## acetylacetone (enol) adsorbed on amorphous SiO2 with 4.1 Si-CH3 per nm², adsorbed as the whole molecule, 0.69 per square nanometre
r2SCAN+rVV10 results
remark: one small patch, and a learned potential made the glass; at best metastable, as a reacted form is lower in r2SCAN+rVV10
surface deformation energy: 0.07 eV
distortion energy of the adsorbate, E$_{dist}$,ads: 0.02 eV
adsorbate-surface interaction energy relative to the deformed fragments: -0.78 eV
nonlocal vdW term of the adsorption energy: -0.54 eV

## non-crystalline Si$_3$N$_4$ with 4.3 surface NH$_2$ and 4.3 surface NH per square nanometer, reaction N-H* + HfCp(NMe2)3 → N-Hf(C5H5)(NMe2)2* + HNMe2 (HfCp(NMe2)3 = (cyclopentadienyl)tris(dimethylamido)hafnium) at a full inhibitor layer of CF3COOH (bound by CF3COOH + NH2* → C2O2F3* + NH3; 3.4 per nm²), in-plane cell area 1.16 nm², pressure of the gas 10 Pa
transition-state theory on HSE06-D3(BJ)//r2SCAN+rVV10 results
remark: not checked against measurements; from a constrained structure, not a true saddle; its edge-sharing tetrahedra may be unusually reactive; one patch of a glass that a learned potential made; the slab has a lower form; with estimated vibrations
Arrhenius E$_a$ of the reaction from the adsorbed state at 250 °C: 2.81 eV
log10 of the forward rate constant from the adsorbed state (s⁻¹) at 250 °C: -16.1
log10 of the reactive uptake coefficient at 250 °C: -30.5

## NH$_2$(ads) layer on TiSi$_2$(131) (C54 phase, Si/Ti-term., a < b < c), simulation cell of 1.11 nm² in the surface plane
rev-vdW-DF2 results
Φ at 0.9 adsorbates per nm²: 4.01 eV
mean Bader charge per adsorbate at 0.9 per nm²: -0.72 e
Φ at 3.6 adsorbates per nm²: 3.29 eV
mean Bader charge per adsorbate at 3.6 per nm²: -0.72 e
Φ at 5.4 adsorbates per nm²: 3.08 eV
mean Bader charge per adsorbate at 5.4 per nm²: -0.67 e

## the gas-phase dissociative electron attachment e⁻ + RhF(NH2) → Rh(NH2)⁻ + F
r2SCAN-D4//ωB97X-D3(BJ) results
remark: not checked against measurements; a ground state's spin is unsure
0 K thermochemical limit for the reaction: 3.56 eV

## CH$_2$NH$_2$* dissociation to CH$_2$NH* + H* at the (111) surface of copper
rev-vdW-DF2 results
remark: this method missed its lab check
transition-state energy relative to the adsorbed reactant: 1.15 eV

## monoclinic ordered Hf$_{0.5}$Zr$_{0.5}$O$_2$ in Pc, O-site C next to an O-site vacancy, polar orthorhombic phase, Hf and Zr in alternate (001) planes, charge -1, spin 1/2, on the O site with 1 Hf and 2 Zr at a mean 2.11 Å and the O site with 2 Hf and 2 Zr at a mean 2.19 Å, about C1 symmetry, nucleus: O with 2 Zr at 2.06 to 2.13 Å and 1 Hf at 2.14 Å, 2.13 Å from the atom with the most spin
DFT-HSE06 results
remark: this charge is never the stable one
spin-up minus spin-down p occupation in the atom's PAW sphere: 0.011 electrons

## graphite(0001) surface, one impact of a neutral 48 eV Ar atom, incidence: normal, impact parameters: 0.70 Å and 0.72 Å (two first-layer C atoms), slab temperature: 0 K, depth origin: topmost host atom, positive downward
r2SCAN molecular dynamics results
remark: one trajectory, not a mean
kinetic energy (KE) of the bombarding particle after 34.9 fs: 2.41 eV
kinetic energy (KE) of the bombarding particle after 70.6 fs: 0.33 eV
kinetic energy (KE) of the bombarding particle after 102.9 fs: 8.11 eV
kinetic energy (KE) of the bombarding particle after 113.1 fs: 8.86 eV
kinetic energy (KE) of the bombarding particle after 122.9 fs: 8.95 eV
kinetic energy (KE) of the bombarding particle after 141.9 fs: 8.92 eV

## isolated Rh adatom at an Ag-alloyed A-type step edge on Rh(111) (Ag in alternate edge sites)
RPBE results
remark: the same calculation in r2SCAN+rVV10 missed its lab check on metal adatoms; the adatom is metastable, as it's lower once it enters or rearranges the surface; the added element's arrangement is assumed
step-foot adsorption energy, E$_{ads}$ = E(slab+atom) − E(slab) − E(atom): -4.478 eV